First-principles data

Compound & Symmetry & System & Functional & Remark & Result \\
\hline
tetragonal molybdenum silicide MoSi$_{2}$ & I4/mmm, #139 & Ti$_{\mathrm{i}}$ migration & r2SCAN & not checked against measurements; may not be converged with the cell's size & solution energy at the highest saddle (against bulk Ti) 7.02 eV \\
regular O site near the interface between amorphous InGaZn$_{4}$O$_{7}$ and amorphous Al$_{2}$O$_{3}$ on top of it & - & 6.4 Å into the amorphous InGaZn4O7 from interface 1, total charge +1, reaction: O-H → H on another O, sought towards the channel's middle & HSE06 + transition-state theory with a kT/h prefactor & one path at one site in one model; the products have a lower arrangement; not checked against measurements & log10 of the zero-point-corrected reverse rate per second (at 125 °C) 9.5; log10 of the zero-point-corrected reverse rate per second (at 400 °C) 11.1 \\
amorphous InGaZnO$_{4}$ & - & O atom (bonded to 2 In and 1 Zn; to 2 In and 2 Zn without the defect; 2.62 Å from the defect) at an O vacancy (charge +2; the missing O was bonded to 3 In and 1 Zn; nearest metals Zn at 1.7 Å, In at 2.2 Å, In at 2.3 Å, Ga at 3.1 Å and Ga at 3.3 Å) & LAK on r²SCAN geometries & such values missed their lab check; a learned potential made the glass; includes a lasting rearrangement of the glass; the sign means little, as η is near 1 & quadrupole coupling C_Q of ¹⁷O -4.04 MHz \\
SiI$_{4}$ adsorbate on the Ni/Si-terminated NiSi(111) facet & - & - & rev-vdW-DF2 & some starts fell apart, so it may be short-lived & shortest bond from adsorbate I to surface Si 2.99 Å; longest I-Si bond length within the adsorbate 2.54 Å \\
gas-phase reaction BF3(OH2) → BF3 + H2O & - & - & a collision-limit estimate on PBE0-D3(BJ) & not checked against measurements & log10 of an upper bound on the high-pressure rate constant in s⁻¹ (200 °C) 13.0 \\
beta-Si$_{3}$N$_{4}$ (0001) with 6.0 OH and 6.0 NH groups per nm² & - & reaction Ru(chd)(CO)3 → Ru(chd)(CO)2* + CO (Ru(chd)(CO)3 = tricarbonyl(1,3-cyclohexadiene)ruthenium), 1.50 nm² slab cell, gas phase at 10 Pa & transition-state theory on optB88-vdW//r²SCAN+rVV10 & r2SCAN+rVV10 missed its lab check on sticking probabilities; the slab has a lower form & log10 of the net rate per site in s⁻¹, ignoring competing reactions (150 °C) -9.8; log10 of the net rate per site in s⁻¹, ignoring competing reactions (250 °C) -8.1; log10 of the net rate per site in s⁻¹, ignoring competing reactions (350 °C) -6.9; log10 of the net rate per site in s⁻¹, ignoring competing reactions (450 °C) -6.0 \\
a shorted capacitor of polar (Pca21) HfO2 (001) between IrAl(110) electrodes & - & 8 cation planes thick, CsCl-type IrAl strained to fit the film, abrupt single-domain model, polarization counted from cubic fluorite, planes counted from the interface that the polarization points away from & r²SCAN+rVV10 & not checked against measurements & mean cation Bader charge in cation plane 1 2.53 e; mean cation Bader charge in cation plane 2 2.65 e; mean cation Bader charge in cation plane 3 2.65 e; mean cation Bader charge in cation plane 4 2.66 e; mean cation Bader charge in cation plane 5 2.66 e; mean cation Bader charge in cation plane 6 2.66 e \\
amorphous HfO2 between Ru(0001) electrodes & - & O atom (bonded to 4 Hf at 2.05 to 2.69 Å; 2.1 Å from the defect's centre; 3.4 Å into the amorphous HfO2 from the electrode's outer plane) at an O vacancy (2.2 Å into the amorphous HfO2 from the electrode's outer plane) in a stack & LAK ΔSCF on r²SCAN geometries & atoms' shifts narrowly missed their lab check; one small model of the interface; the stack has a lower, rebuilt form; includes a wider rearrangement of the stack & core-level O 1s binding-energy shift (relative to the same atom without the defect) 0.34 eV \\
Zn+Hf co-substituted rocksalt AlN (cation-site fractions: 12.5% Zn, 12.5% Hf) & - & zero external stress, random alloy modelled by one Al$_{36}$Zn$_{6}$Hf$_{6}$N$_{48}$ SQS & r²SCAN+rVV10 & - & volume per cation site 18.00 Å³ \\
amorphous SiO2 with 4.1 OH per nm² & - & etch step (*O)2SiF2 + HF(g) + MeOH(g) → (*O)SiF3 + *OH + CH3OH(g) (HF breaking the Si-O back bond, with MeOH as the proton's relay; once the site has reacted with 1 HF), at the Si that starts bonded to F at 1.57, F at 1.58, O at 1.60 and O at 1.61 Å, whose 1.61 Å bond breaks, 1.45 nm² cell & transition-state theory on RPBE//r²SCAN+rVV10 & r2SCAN+rVV10 missed its lab check on barriers; a higher saddle may lie on the way; one patch of a glass that a learned potential made; one site of one small amorphous model; the products lie above the transition state; the surface is metastable, as it has a lower form & log10 of the rate constant of crossing the barrier in s⁻¹ (from the adsorbed state, 25 °C) 0.2; log10 of the rate constant of crossing the barrier in s⁻¹ (from the adsorbed state, 250 °C) 5.1; log10 of the rate constant of crossing the barrier in s⁻¹ (from the adsorbed state, 600 °C) 7.6 \\
gas-phase reaction MoCl5 + Si(O)(OSiH3)2 → Mo(OSiCl(OSiH3)2)Cl4 & - & second reactant: a molecular model of a silanone, which is an Si=O; surface modeled: silica & PBE0-D3(BJ)//ωB97X-D3(BJ) & not checked against measurements & reaction enthalpy at 298 K -323.6 kJ/mol \\
HfF4(100) with one added HfF4 unit & - & reaction Hf* + 4 F* + 2 Sn(acac)2(g) → HfF2(acac)2(g) + 2 SnF(acac)(g) at the added Hf atom (originally bonded to 6 F), 1.52 nm² cell & RPBE//r²SCAN+rVV10 & r2SCAN+rVV10 missed its lab check on which materials etch & overall reaction energy per atom removed -1.07 eV \\
bond scission of adsorbed CHOH that gives COH* and H* on iridium (211) & - & - & RPBE//rev-vdW-DF2 & - & activation barrier from the adsorbed reactant 0.39 eV \\
amorphous In-Zn oxide (In:Zn = 2:1) & - & O atom (bonded to 4 In; 3.72 Å from the defect) at interstitial H (charge -1; as H on metal; nearest metals In at 1.8 Å, In at 1.9 Å, Zn at 2.9 Å, In at 3.0 Å and Zn at 3.4 Å) & LAK on r²SCAN geometries & such values missed their lab check; a learned potential made the glass; usually not the lowest form at this charge & quadrupole coupling C_Q of ¹⁷O -2.32 MHz \\
pristine Ru(0001) & - & reaction Hf(NMe2)4 → Hf(NMe2)3* + NMe2* (Hf(NMe2)4 = tetrakis(dimethylamido)hafnium) at a full inhibitor layer of ethanethiol (bound by EtSH → C2H5S* + ½ H2; 6.3 per nm²), 1.57 nm² slab cell, gas phase at 10 Pa & transition-state theory on optB88-vdW//r²SCAN+rVV10 & not checked against measurements; a structure isn't fully relaxed; from a constrained structure, not a true saddle; the final products' energy is unknown; with estimated vibrations & log10 of the net rate per site in s⁻¹, ignoring competing reactions (150 °C) -53.5; log10 of the net rate per site in s⁻¹, ignoring competing reactions (250 °C) -44.6; log10 of the net rate per site in s⁻¹, ignoring competing reactions (350 °C) -38.5 \\
gas-phase reaction ZnMe2(NH3) → ZnMe2 + NH3 & - & - & a collision-limit estimate on ωB97M-V//PBE0-D3(BJ) & not checked against measurements & log10 of an upper bound on the high-pressure rate constant in s⁻¹ (200 °C) 12.3; log10 of an upper bound on the high-pressure rate constant in s⁻¹ (300 °C) 12.8; log10 of an upper bound on the high-pressure rate constant in s⁻¹ (400 °C) 13.1 \\
wurtzite GaN & P63mc & Mn on Ga's site, charge 0, spin 2, about C3v symmetry, nucleus: N with 4 Ga at 1.94 to 1.95 Å, 4.92 Å from the atom with the most spin, mean of 6 alike & DD-PBE0 on HSE06 geometries & - & isotropic ¹⁴N hyperfine coupling a 0.62 MHz; axial ¹⁴N hyperfine coupling b (A∥ = a + 2b) 0.11 MHz; quadrupole coupling eQVzz/h of ¹⁴N -0.13 MHz; net spin on the atom (in its Voronoi cell) 0.006 electrons \\
5-atom aluminum nucleus on the clean α-Al$_{2}$O$_{3}$(0001) surface & - & non-reacted adsorption configuration & rev-vdW-DF2 & the same calculation in r2SCAN+rVV10 missed its lab check; the flat form isn't level & energy of the heaped or upright form less the flat-lying form -0.10 eV \\
non-crystalline Ta$_{2}$O$_{5}$ with 4.7 surface OH groups per square nanometer & - & reaction O-H* + Hf(NO3)4 → O-Hf(NO3)3* + HNO3, 1.27 nm² periodic slab model & r²SCAN+rVV10 & one patch of a glass that a learned potential made; the saddle may be that of another motion; the slab has a lower form & H-O distance at the transition state (a bond that the reaction forms) 0.98 Å; Hf-O distance at the transition state (a bond that the reaction forms) 1.90 Å; O-H distance at the transition state (a bond that the reaction breaks) 2.62 Å; Hf-O distance at the transition state (a bond that the reaction breaks, shorter of two) 2.29 Å; Hf-O distance at the transition state (a bond that the reaction breaks, longer of two) 3.29 Å; lower bound on the transition state's imaginary frequency 26 cm-1 \\
[Cr(C$_{2}$H$_{3}$N$_{3}$)(OH)(H$_{2}$O)$_{4}$]²⁺(aq) & - & octahedral, quartet, ligand bound by 1 ring N, protonated at ring N; ligand, in any protonation state: 1,2,4-triazole & B3LYP-D4/C-PCM with 12 explicit outer waters & - & mean bond length from Cr to the ligand's ring N 2.056 Å; mean bond length from Cr to hydroxide 1.910 Å; mean bond length from Cr to water 2.031 Å; number of hydrogen bonds donated to the outer waters 8; number of hydrogen bonds accepted from the outer waters 3 \\
decomposition of chemisorbed or physisorbed Al(CH$_{3}$)$_{3}$F to surface-bound Al(CH$_{3}$)$_{3}$ and F on Al/Ir-terminated IrAl(110) & - & - & harmonic transition-state theory on rev-vdW-DF2 & this method missed its lab check on barriers; a bond is so stretched that an adsorbate may be little more than its pieces & log10 of the backward rate constant in s⁻¹ (300 °C, per site at unit coverages) 2.4 \\
clean ruthenium (0001) versus OH-terminated amorphous SiO$_{2}$ (4.1 OH/nm²) & - & initial uptake of MoCl5 after the inhibitor bis(dimethylamino)dimethylsilane (100 Pa; a full layer wherever it stays), precursor pressure of 10 Pa & transition-state theory on optB88-vdW//r²SCAN+rVV10 (no better than guessing on published processes) & r2SCAN+rVV10 missed its lab check on sticking probabilities; first steps on ideal surfaces, not a film's selectivity; one patch of a glass that a learned potential made; the slab has a lower form; this approach missed its lab check on selectivity; uptake on Ru(0001) is rough & log10 of the uptake rate on Ru(0001) over that on SiO2 (250 °C) 6.6 \\
wurtzite AlN & - & H$_{\mathrm{i}}$–C$_{\mathrm{N}}$ pair, charge +1, spin 1/2, about Cs symmetry, nucleus: N with 4 Al at 1.87 to 1.90 Å, 3.03 Å from the atom with the most spin, mean of 2 alike & r²SCAN on HSE06 geometries & - & quadrupole coupling eQVzz/h of ¹⁴N 0.25 MHz; net spin on the atom (in its Voronoi cell) 0.056 electrons \\
Hf substituting for S in free-standing monolayer 2H-WS$_{2}$ & - & - & HSE06 & - & most stable charge with Fermi level in mid gap 0.00 e; highest stable charge 1 e; lowest stable charge 0.00 e \\